Computed values

Compound  Space group  Functional  Remark  Formation energy [eV per atom]
HfZrSnS6  Cm  DFT-LDA  -  -1.26
PbSbO2Br  I4mm  DFT (PBEsol)  -  -1.29
Mo2TiTe6  R-3  hybrid DFT (HSE06)  doubtful: it includes the strain energy of another functional's geometry  -0.33
HfCuGaAl  Pmmm  PET-OMAD-S (machine-learned potential)  -  -0.39
V6C3N2  C2/m  r2SCAN+SOC  -  -0.90
In2AlGaTe4  Cm  DFT (r2SCAN)  -  -0.40
Cs2MgSnTe4  I-42m  DFT (r2SCAN)  -  -0.95
SrIrGe2  R-3m  DFT (PBEsol)  -  -0.56
Cd4BeSe2Te3  Imm2  DFT (PBEsol)  -  -0.42
NiSnSb  F-43m  N12  -  -0.23
CaRhNiPb2  I-4m2  SevenNet-l3i5 (machine-learned potential)  doubtful: it relaxed to a cell whose proportions differ from the given one's by over 8%  -0.13
AgAu3Br3I  Cm  DFT (r2SCAN)  -  -0.24
B5AlP4As2  P3m1  hybrid DFT (HSE06)  doubtful: it includes the strain energy of another functional's geometry  -0.16
Au2Ni3AgIn2  C222  DFT (r2SCAN)  -  0.00
Mg2BiSbO6  R-3  RPA@r2SCAN  -  -2.09
Pb3CdSe2Te2  R3m  DFT (r2SCAN)  -  -0.44
InGeTe  R-3m  rVV10  -  -0.17
GeSbTe3  P21/m  rVV10  -  -0.06
Zr2RuSi2  Immm  DFT (PBEsol)  -  -0.97
Pt7Au  Fm-3m  WC  -  0.03
Mg2In2I3BrCl2  Fmmm  hybrid DFT (HSE06)  -  -1.17
MgSc2Cu  P4/mmm  SCAN+rVV10  -  -0.20
AuIn2AsTe2  I-4m2  PBEsol+D3  -  -0.08
TiWC  Pmn21  BEEF-vdW  -  -0.48